Calculated properties

Crystal	Space group	System	Method	Remark	Result
rutile GeO2	P42/mnm	Si on O's site, in the growth that favours it most, with chemical potentials relative to the elements of -3.61 eV for Si and -2.73 eV for O	r2SCAN with HSE06 band edges	an unsure finite-size correction; not checked against measurements	energy of formation for net charge +4 with the electron chemical potential at the VBM -2.41 eV; energy of formation for net charge +3 with the electron chemical potential at the VBM 0.04 eV
isolated Mn⁰–Cd⁰ atom pair	-	lowest state found, E(AB) − E(A) − E(B)	scalar-relativistic MP2	not checked against measurements	E_int at R = 1.4 Å 30.06 eV; E_int at R = 1.5 Å 20.68 eV; E_int at R = 1.6 Å 14.37 eV; E_int at R = 1.8 Å 7.296 eV; E_int at R = 2 Å 3.542 eV; E_int at R = 2.2 Å 1.702 eV
bare non-crystalline InGaZnO₄	-	Cl atom (bonded to Si) of intact adsorbed SiH2Cl2, adsorption density 0.86 nm⁻²	r2SCAN ΔSCF on r2SCAN+rVV10 geometries	not checked against measurements; one small patch, and a learned potential made the glass; at best metastable, as a reacted form is lower	Cl 2p3/2 core-level shift (CLS) from the line of Cl bound to Si in gas-phase SiH₂Cl₂ 0.29 eV; initial-state Cl 2p3/2 chemical shift referenced to Si-bonded Cl in the free SiH₂Cl₂ molecule 1.58 eV; final-state contribution to the Cl 2p3/2 core-level shift relative to Cl bonded to Si in gas-phase SiH₂Cl₂ -1.29 eV
Mo	No. 229	unsupported nanowire of diameter 0.75 nm with its axis along [100], made, 9 atoms/cell	PBEsol + non-self-consistent spin-orbit coupling on rescaled r2SCAN geometries	functionals differ widely on its moments	DOS at E_F 1.47 states/(eV atom)
amorphous ternary oxide containing indium and gallium in a mole ratio of 3 to 1	-	O atom (bonded to 1 In and 2 Ga at 1.82 to 2.15 Å) (the higher in coupling of 2 such), defect-free, melt-quenched sample 4	r2SCAN	such values missed their lab check; a learned potential made the glass	¹⁷O NMR quadrupolar coupling parameter C_Q 5.81 MHz; asymmetry parameter of the nuclear quadrupole interaction 0.45
unsupported (001) nanosheet comprising 4 cationic layers of antipolar Pbca-ZrO₂	-	hkl relative to a 10.1 Å × 5.3 Å × 5.1 Å cell, unpassivated	r2SCAN+rVV10	not checked against measurements; it may have no barrier to the lower form; only metastable; the k-mesh can miss a band edge	VBM depth below the mean vacuum level of the two faces 6.98 eV; electron affinity referenced to the mean vacuum level of the two surfaces 3.09 eV; calculated E_gap (counting any surface states) 3.89 eV
hydroxylated α-Al2O3(0001), with 15.3 bridging OH per nm²	-	band of the bend of OH bonded to two Al (the 4th highest in wavenumber of 4 such; one mode per cell) at the reacting site after the step O-H* + O-HfCl3* → (O)2HfCl2* + HCl (earlier: HfCl4 binds at O-H and loses Cl as HCl), 1.4 nm² cell	PBEsol	such values missed their lab check in r2SCAN+rVV10; the product may have lower forms; less sure, as it couples to atoms that were held	ω_harm 767 cm-1
model of the native oxide film on cobalt, wurtzite CoO(0001) with bridging OH at a surface density of 5.7 nm⁻²	-	reaction MoCl5 → MoCl4* + Cl* at a full inhibitor layer of acetic acid (bound by AcOH + OH* → C2H3O2* + H2O; 5.7 per nm²), in-plane cell area 1.40 nm²	optB88-vdW//r2SCAN+rVV10	not checked against measurements; a higher saddle may lie on the way; from a constrained structure, not a true saddle; its electronic state is in doubt; the adsorbed precursor is ionized, so this holds only at about one per cell; the constraint may raise the top; this method nearly closes the oxide's gap	activation barrier relative to the adsorbed state 2.92 eV